Calculated properties

GGA-PBEsol predicts that Hf3Ru2Ti (space group Amm2, no. 38) has a mean atomic volume of 17 Å^3/atom.